Calculated properties

Formula, Case, Method, Remark, Result
amorphous ternary oxide containing indium and gallium in a mole ratio of 1 to 1, "O atom (bonded to 1 In and 2 Ga; 3.32 Å from the defect) at an O vacancy (charge +2; the missing O was bonded to 2 In and 1 Ga; nearest metals In at 2.3 Å, In at 2.4 Å, Ga at 3.3 Å, In at 3.4 Å and In at 3.6 Å)", r²SCAN, such values missed their lab check; a learned potential made the glass, quadrupole coupling C_Q of ¹⁷O 5.43 MHz; field-gradient asymmetry η 0.44
amorphous ternary oxide containing indium and gallium in a mole ratio of 1 to 2, "O atom (bonded to 4 In; 3.05 Å from the defect) at an O vacancy (charge +2; the missing O was bonded to 1 In and 3 Ga; nearest metals Ga at 1.8 Å, Ga at 2.3 Å, In at 2.8 Å, Ga at 3.2 Å and Ga at 3.5 Å)", HSE06 on r2SCAN geometries, such values missed their lab check; a learned potential made the glass, quadrupole coupling C_Q of ¹⁷O 4.44 MHz
amorphous In-Ga-Zn-O (In:Ga:Zn = 1:3:6), "O atom (bonded to 1 In and 3 Zn; 3.44 Å from the defect) at interstitial H (charge -1; as H on metal; nearest metals Zn at 1.7 Å, Zn at 1.7 Å, Ga at 2.9 Å, Zn at 3.1 Å and Ga at 3.4 Å)", r²SCAN, "such values missed their lab check; a learned potential made the glass; usually not the lowest form at this charge; the sign means little, as η is near 1", quadrupole coupling C_Q of ¹⁷O 1.56 MHz; field-gradient asymmetry η 0.98
amorphous ternary oxide containing indium and gallium in a mole ratio of 2 to 1, "O atom (bonded to 4 In at 2.16 to 2.30 Å), pristine, quenched model 3", HSE06 on r2SCAN geometries, such values missed their lab check; a learned potential made the glass, quadrupole coupling C_Q of ¹⁷O -2.09 MHz
amorphous In-Ga-Zn-O (In:Ga:Zn = 2:1:3), "O atom (bonded to 1 In and 3 Zn; 3.44 Å from the defect) at an O vacancy (charge +2; the missing O was bonded to 2 In and 2 Zn; nearest metals In at 2.4 Å, In at 2.4 Å, Zn at 2.6 Å, Zn at 3.4 Å and Zn at 3.5 Å)", r²SCAN, such values missed their lab check; a learned potential made the glass, quadrupole coupling C_Q of ¹⁷O 3.07 MHz; field-gradient asymmetry η 0.20
amorphous In-Ga-Zn oxide (In:Ga:Zn = 10:1:1), "O atom (neighbours In at 2.01 Å (which has 5 O), In at 2.08 Å (6 O); 3.85 Å from the defect) at an O vacancy (charge +2; the missing O was bonded to 2 In and 1 Ga; nearest metals Ga at 1.3 Å, In at 2.4 Å, In at 2.5 Å, Zn at 2.9 Å and In at 3.3 Å)", LAK on r2SCAN geometries, such values missed their lab check; a learned potential made the glass; includes a lasting rearrangement of the glass, quadrupole coupling C_Q of ¹⁷O -4.99 MHz; field-gradient asymmetry η 0.82
amorphous In-Ga-Zn oxide (In:Ga:Zn = 2:3:1), "O atom (bonded to 1 In and 2 Ga at 1.86 to 2.24 Å), defect-free, quenched sample 4", HSE06 on r2SCAN geometries, such values missed their lab check; a learned potential made the glass, quadrupole coupling C_Q of ¹⁷O 5.97 MHz
amorphous Ga-Zn oxide (Ga:Zn = 1:2), "O atom (bonded to 2 Ga and 1 Zn at 1.85 to 2.02 Å), defect-free, quenched sample 5", r²SCAN, such values missed their lab check; a learned potential made the glass, quadrupole coupling C_Q of ¹⁷O -4.13 MHz; field-gradient asymmetry η 0.76
amorphous ternary oxide containing gallium and zinc in a mole ratio of 2 to 1, "O atom (bonded to 2 Ga and 2 Zn; to 1 Ga and 2 Zn without the defect; 2.54 Å from the defect) at interstitial H (charge -1; as H on metal; nearest metals Ga at 1.6 Å, Zn at 2.5 Å, Zn at 3.0 Å, Zn at 3.1 Å and Zn at 3.2 Å)", HSE06 on r2SCAN geometries, such values missed their lab check; a learned potential made the glass; usually not the lowest form at this charge, quadrupole coupling C_Q of ¹⁷O -3.58 MHz
amorphous In-Ga-Zn-O (In:Ga:Zn = 3:1:2), "O atom (neighbours Ga at 1.85 Å (which has 4 O), Zn at 1.92 Å (3 O), In at 2.05 Å (5 O), Zn at 2.49 Å (6 O); 2.87 Å from the defect) at an O vacancy holding one H (charge +1; as H on metal; the missing O was bonded to 1 In and 2 Zn; nearest metals Zn at 1.9 Å, Zn at 2.0 Å, In at 2.1 Å, In at 3.3 Å and Ga at 3.4 Å)", HSE06 on r2SCAN geometries, such values missed their lab check; a learned potential made the glass, quadrupole coupling C_Q of ¹⁷O 4.46 MHz; field-gradient asymmetry η 0.61
amorphous ternary oxide containing indium and zinc in a mole ratio of 5 to 1, "O atom (bonded to 1 In and 2 Zn; 1.98 Å from the defect) at interstitial H (charge +1; as a hydroxyl; nearest metals Zn at 2.5 Å, In at 2.6 Å, In at 2.7 Å, In at 2.9 Å and In at 3.1 Å)", HSE06 on r2SCAN geometries, such values missed their lab check; a learned potential made the glass, quadrupole coupling C_Q of ¹⁷O 3.33 MHz
amorphous In-Ga-Zn-O (In:Ga:Zn = 1:4:1), "O atom (bonded to 1 In and 2 Ga at 1.88 to 2.08 Å), pristine, quenched model 7", r²SCAN, such values missed their lab check; a learned potential made the glass, quadrupole coupling C_Q of ¹⁷O 4.62 MHz; field-gradient asymmetry η 0.42
amorphous ternary oxide containing indium and gallium in a mole ratio of 3 to 1, "O atom (bonded to 4 In; 3.38 Å from the defect) at interstitial H (charge +1; as a hydroxyl; nearest metals In at 2.4 Å, In at 2.4 Å, In at 2.8 Å, In at 2.9 Å and In at 2.9 Å)", LAK on r2SCAN geometries, such values missed their lab check; a learned potential made the glass, quadrupole coupling C_Q of ¹⁷O -1.60 MHz
amorphous ternary oxide containing gallium and zinc in a mole ratio of 5 to 1, "O atom (bonded to 3 Ga at 1.82 to 1.95 Å), pristine, quenched model 4", HSE06 on r2SCAN geometries, such values missed their lab check; a learned potential made the glass, quadrupole coupling C_Q of ¹⁷O 5.02 MHz
amorphous In-Ga-Zn-O (In:Ga:Zn = 5:1:6), "O atom (bonded to 2 In and 2 Zn at 1.97 to 2.31 Å), pristine, quenched model 5", HSE06 on r2SCAN geometries, such values missed their lab check; a learned potential made the glass, quadrupole coupling C_Q of ¹⁷O -2.70 MHz
amorphous ternary oxide containing indium and zinc in a mole ratio of 1 to 2, "O atom (bonded to 2 In and 2 Zn; 2.92 Å from the defect) at an O vacancy (charge 0; the missing O was bonded to 3 Zn; nearest metals Zn at 1.5 Å, Zn at 1.7 Å, Zn at 1.7 Å, Zn at 2.9 Å and Zn at 3.2 Å)", r²SCAN, such values missed their lab check; a learned potential made the glass, quadrupole coupling C_Q of ¹⁷O 4.40 MHz; field-gradient asymmetry η 0.78